formula; case; theory; remark; result
vapor-phase ligand metathesis of SiH₂I₂ with Al(C₂H₅)₃ giving SiH₂ICH₂CH₃ and Al(C₂H₅)₂I; -; r²SCAN-D4//ωB97X-D3(BJ); not checked against measurements; activation enthalpy at 298 K relative to the separated reactants on the singlet surface 44.5 kJ/mol
the gas-phase abstraction Ir(Me-amd)(CO)2 + H → Ir(CH3NC(CH2)NCH3)(CO)2 + H2; Me-amd: N,N'-dimethylacetamidinate; PBE0-D3(BJ)//ωB97X-D3(BJ); the same calculation in ωB97M-V missed its lab check on activation energies; activation enthalpy ΔH‡ at 298 K for the doublet pathway from isolated reactants 18.1 kJ/mol
gas-phase reaction MoO2(acac)2 + C6H5OH → MoO(OC6H5)(acac)2(OH); "second reactant: a molecular model of a phenolic hydroxyl; surface modeled: an oxidised carbon mask, or a resist; acac: acetylacetonate"; PBE0-D3(BJ)//ωB97X-D3(BJ); not checked against measurements; activation enthalpy at 298 K relative to the separated reactants on the singlet surface 85.2 kJ/mol
gas-phase abstraction reaction of WOF₄ with SiCl₃ to give WOF₃ and SiCl₃F; -; PW6B95-D3(BJ)//ωB97X-D3(BJ); "the same calculation in ωB97M-V missed its lab check on activation energies; strong spin-orbit coupling is left out"; activation enthalpy ΔH‡ at 298 K for the doublet pathway from isolated reactants 11.4 kJ/mol
homogeneous gas-phase protolytic reaction between Ta(CH₃O)₂(OH)₃ and H₂O producing Ta(CH₃O)(OH)₄ and CH₃OH; -; PBE0-D3(BJ)//ωB97X-D3(BJ); "the same calculation in ωB97M-V missed its lab check on activation energies; the saddle lies below the separated products"; activation enthalpy at 298 K relative to the separated reactants on the singlet surface -8.4 kJ/mol
the gas-phase oxidative addition MoHCp(CO)2 + CH3CH2I → MoH(C2H5)CpI(CO)2; -; PBE0-D3(BJ)//ωB97X-D3(BJ); "the same calculation in ωB97M-V missed its lab check on activation energies; backside and radical paths weren't searched"; activation enthalpy at 298 K relative to the separated reactants on the singlet surface 16.3 kJ/mol
homogeneous gas-phase protolytic reaction between AlH(CH₃)Cl and HCl producing AlHCl₂ and CH₄; -; r²SCAN-D4//ωB97X-D3(BJ); the same calculation in ωB97M-V missed its lab check on activation energies; activation enthalpy at 298 K relative to the separated reactants on the singlet surface -12.7 kJ/mol
homogeneous gas-phase protolytic reaction between TaH₂F₃ and H₂ producing TaH₃F₂ and HF; -; CCSD(T)//ωB97X-D3(BJ); "the same calculation in ωB97M-V missed its lab check on activation energies; the saddle lies below the separated products; its basis overbinds saddles with such heavy atoms, so the barrier is probably too low"; activation enthalpy at 298 K relative to the separated reactants on the singlet surface 136.5 kJ/mol
gas-phase protolysis RuCp2 + CH3SH → Ru(CH3S)Cp + CpH; -; PW6B95-D3(BJ)//ωB97X-D3(BJ); "the same calculation in ωB97M-V missed its lab check on activation energies; the saddle lies below the separated products; part of the path wasn't followed, so the barrier may be higher"; activation enthalpy at 298 K relative to the separated reactants on the singlet surface 169.0 kJ/mol
homogeneous gas-phase protolytic reaction between SiHI₂NH₂ and NH₃ producing SiI₂(NH₂)₂ and H₂; -; PW6B95-D3(BJ)//ωB97X-D3(BJ); the same calculation in ωB97M-V missed its lab check on activation energies; activation enthalpy at 298 K relative to the separated reactants on the singlet surface 122.1 kJ/mol
the gas-phase reaction CoCp2 + C6H5OH → Co(OC6H5)Cp + CpH; "second reactant: a molecular model of a phenolic hydroxyl; surface modeled: an oxidised carbon mask, or a resist"; ωB97M-V//ωB97X-D3(BJ); "not checked against measurements; part of the path wasn't followed, so the barrier may be higher"; activation enthalpy ΔH‡ at 298 K for the doublet pathway from isolated reactants 86.4 kJ/mol
gas-phase reaction Mo(MeCp)(CO)2(NO) + Si(NH2)4 → Mo(NHSi(NH2)3)(CO)2(NO) + MeCpH; "second reactant: a molecular model of an amino group; surface modeled: silicon nitride; MeCpH: 1-methylcyclopentadiene"; r²SCAN-D4//ωB97X-D3(BJ) (ωB97X-V for some structures); "not checked against measurements; the saddle lies below the separated products; another of the model's groups binds in the highest saddle, which may lie too low"; activation enthalpy at 298 K relative to the separated reactants on the singlet surface 72.8 kJ/mol
gas-phase reaction Mo(thd)3 + NH3 → Mo(NH2)(thd)2 + Hthd; thd: 2,2,6,6-tetramethyl-3,5-heptanedionato; ωB97M(2)//ωB97M-V; "not checked against measurements; a lower saddle may have been missed; the barrier from the reactants' complex may be much higher"; one-step activation enthalpy at 298 K relative to the separated reactants 187.2 kJ/mol
gas-phase silylation Mo((CH3)3CN)2Cl2 + SiH4 → Mo((CH3)3CN)2(SiH3)Cl + HCl; -; r²SCAN-D4//ωB97X-D3(BJ); not checked against measurements; activation enthalpy at 298 K relative to the separated reactants on the singlet surface 121.7 kJ/mol
homogeneous gas-phase protolytic reaction between SnHCl and H₂ producing SnH₂ and HCl; -; PBE0-D3(BJ)//ωB97X-D3(BJ); "the same calculation in ωB97M-V missed its lab check on activation energies; the saddle lies below the separated products"; activation enthalpy at 298 K relative to the separated reactants on the singlet surface 92.7 kJ/mol
formation of GeH₃SiCl₃ from SiHCl₃ and GeH₂ via gas-phase insertion; -; PBE0-D3(BJ)//ωB97X-D3(BJ); "the same calculation in ωB97M-V missed its lab check on activation energies; a lower saddle may exist"; activation enthalpy at 298 K relative to the separated reactants on the singlet surface -31.6 kJ/mol